Computed values

With LAK on r2SCAN geometries, we obtain for an O atom (neighbours Zn at 1.88 Å (which has 4 O), Ga at 1.88 Å (4 O), Ga at 1.90 Å (5 O); 2.03 Å from the defect) at an O vacancy (charge +2; the missing O was bonded to 1 In, 2 Ga and 1 Zn; nearest metals Ga at 1.9 Å, Zn at 2.2 Å, In at 2.3 Å, Ga at 2.4 Å and Ga at 3.5 Å) in amorphous In-Ga-Zn-O (In:Ga:Zn = 1:4:1) (remark: such values missed their lab check; a learned potential made the glass; includes a lasting rearrangement of the glass) a quadrupole coupling C_Q of ¹⁷O of 5.94 MHz and a field-gradient asymmetry η of 0.43.
Calculations on an O vacancy with added H near the interface of amorphous ZrO2 on amorphous Al2O3 (0.9 Å into the amorphous Al2O3 from interface 1) with r2SCAN (remark: one site in one model; the passivant doesn't stay bonded at the defect; its depth differs with its charge; this method missed its lab check) yield a O-H bond length (charge state +3) of 0.969 Å, a harmonic O-H stretch wavenumber (charge state +3) of 3711 cm-1, an anharmonic O-H stretch wavenumber (charge state +3) of 3542 cm-1, a harmonic O-D stretch wavenumber (charge state +3) of 2702 cm-1 and an anharmonic O-D stretch wavenumber (charge state +3) of 2611 cm-1.
With RPBE//r2SCAN+rVV10, we obtain for a neutral Al atom on Ge's site in H-covered Ge(001)-2×1 (1.28 nm² cell) (remark: r2SCAN+rVV10 missed its lab check) a segregation energy from the ninth atomic layer to the top atomic layer (negative if favourable) of 0.03 eV, a segregation energy from the ninth atomic layer to the second atomic layer (negative if favourable) of 0.08 eV, a segregation energy from the ninth atomic layer to the third atomic layer (between the dimer rows) (negative if favourable) of -0.17 eV, a segregation energy from the ninth atomic layer to the third atomic layer (under a dimer row) (negative if favourable) of 0.28 eV, a segregation energy from the ninth atomic layer to the fourth atomic layer (between the dimer rows) (negative if favourable) of -0.05 eV and a segregation energy from the ninth atomic layer to the fourth atomic layer (under a dimer row) (negative if favourable) of 0.17 eV.
With DD-r2SCAN, we obtain for a Si–Li defect pair (Si_Hf–Li_i) in monoclinic hafnium(IV) oxide (P21/c) (in its lowest form at each charge) (remark: not checked against measurements) a relaxation volume (charge +1, Fermi level at the valence band top) of -4.7 Å³, a relaxation volume (charge +1, Fermi level at the conduction band bottom) of -3.5 Å³, a slope of the formation energy with tensile biaxial strain in the (001) plane (charge +1, Fermi level at the valence band top) of 258 meV/% and a slope of the formation energy with tensile strain under uniaxial stress along [100] (charge +1, Fermi level at the valence band top) of 94 meV/%.
With rev-vdW-DF2, we obtain for the band of the rock of CH3 bonded to Al (mixed with the rock of CH3 bonded to Al and Ru; the lower in wavenumber of 2 such; one mode per cell) at the reacting site after the step AlMe3 → AlMe2* + Me* on Ru(0001), with a quarter layer of O in hcp hollows (2×2) (1.0 nm² cell) (remark: not checked against measurements; the product may have lower forms) an infrared intensity (per cell, field normal to the surface) of 0.0 km/mol.
Calculations on Ga on Al's site next to Si on Al's site in θ-Al2O3 (C2/m) (in its lowest form at each charge) with HSE06 (remark: not checked against measurements) yield a change in formation energy at a hydrostatic volume change of -1.5% (charge +1, Fermi level at the valence band top) of 13 meV, a change in formation energy at a hydrostatic volume change of +1.5% (charge +1, Fermi level at the valence band top) of -14 meV, a change in formation energy at -2% biaxial strain in the (001) plane (charge +1, Fermi level at the valence band top) of 48 meV, a change in formation energy at +2% biaxial strain in the (001) plane (charge +1, Fermi level at the valence band top) of -53 meV, a change in formation energy at -1% strain under uniaxial stress along [100] (charge +1, Fermi level at the valence band top) of 15 meV and a change in formation energy at +1% strain under uniaxial stress along [100] (charge +1, Fermi level at the valence band top) of -17 meV.
With RPBE on r2SCAN geometries, we obtain for Hf on Zr's site in amorphous Ru50Zr50 (mean over sites) (remark: not checked against measurements; a learned potential made the glass; only 1 site gave a value; sites were chosen for an easy hop of the host's atom) a binding energy to a neighbouring Zr vacancy (positive if they attract) of -0.04 eV and a barrier to hop into a neighbouring Zr vacancy of 0.38 eV.
With harmonic transition-state theory on RPBE//rev-vdW-DF2, we obtain for the C54-TiSi2(111) surface step SiH3Cl(a) → SiH3(a) + Cl(a) (Si-terminated, 3.7 N(CH3)2/nm² preadsorbed) (1.36 nm² cell) (remark: the layer rearranges into a higher form than its reference, and a lower one may exist) a log10 of the backward rate constant in s⁻¹ (300 °C, per site at unit coverages) of 5.4 and a log10 of the reaction probability per collision from the gas (300 °C, if the layer doesn't block it) of -17.2.